Calculated properties

Crystal & Space group & System & Functional & Remark & Result \\
\hline
the reaction Rh(cod)(Cp)* + O* → Rh(cyclo[CCHCHCHCH])(cod)* + OH* on Rh(111) precovered with 7.6 O per nm² & - & 1.57 nm² cell, cod: 1,5-cyclooctadiene & harmonic transition-state theory on rev-vdW-DF2 & this method missed its lab check on clean surfaces' barriers; the layer rearranges into a higher form than its reference, and a lower one may exist; the search may have missed a lower arrangement of the layer; may be too fast, as any rise to the separated fragments isn't counted & log10 of the forward rate constant in s⁻¹ (200 °C, per site at unit coverages) 8.4; log10 of the forward rate constant in s⁻¹ (300 °C, per site at unit coverages) 9.2; log10 of the forward rate constant in s⁻¹ (400 °C, per site at unit coverages) 9.7 \\
Mo₂N & I4₁/amd & vacancy-mediated migration of Ni, occupying the Mo lattice site, associated with a missing Mo atom & RPBE on r2SCAN geometries & the same calculation in r2SCAN missed its lab check; the host's order may not be its lowest; the perfect host can distort, which makes this less sure; the ideal crystal is unstable in this method; may not be converged with the cell's size; a lower path may be missing & activation energy of diffusion at a fixed vacancy concentration 2.62 eV \\
electron-induced breakup of a free Au(PF₃) molecule into atomic gold, the PF₃⁺ cation and 2 outgoing electrons & - & - & CCSD(T)//ωB97X-D3(BJ) & not checked against measurements & thermochemical threshold energy at 0 K 12.09 eV \\
elementary step SiF₂I₂* + * → SiFI₂* + F* on tetragonal WSi₂(112) with Si termination & - & - & optB88-vdW//rev-vdW-DF2 & the same calculation in rev-vdW-DF2 missed its lab check; a lower path, on which other bonds change too, may exist & activation barrier from the adsorbed reactant 0.78 eV; energy of the transition state relative to the gas-phase reactant 0.12 eV \\
aqueous-phase conversion of [Sc(OH)₂(H₂O)₄]⁺ to [Sc(OH)₃(H₂O)₃] with release of H⁺ & - & - & PBE0-D3(BJ)/SMD//B3LYP-D4 with no outer waters and a literature proton hydration energy & the same calculation in ωB97M-V/SMD missed its lab check; the method's mean absolute error on like measurements is 4.1 log units; a structure keeps a stray imaginary mode & pKa at 25 °C 9.0 \\
3C-SiC (space group F-43m) doped with 3.0×10²¹ cm⁻³ P occupying 6.25% of the C sites & - & periodically repeated neutral dopants, lattice constants fixed at the undoped r2SCAN values, no SOC & r2SCAN & not checked against measurements & number of free electrons per dopant 1 \\
initially clean wurtzite ZnO(10-10) surface after adsorption of 8.9 HF molecules per nm² & - & reaction HF(g) → HF(surface, split or whole), 1.34 nm^2 surface supercell & RPBE//r2SCAN+rVV10 & not checked against measurements; a rebuilt layer, which a real surface needn't reach & mean reaction energy (from zero up to this coverage) -1.04 eV; mean reaction energy (from 6.0 per nm² up to this coverage) -0.89 eV \\
gas-phase dissociation GaEt3⁺ → GaEt2⁺ + C2H5 & - & - & ωB97M-V//ωB97X-D3(BJ) & not checked against measurements & dissociation energy at 0 K 0.80 eV \\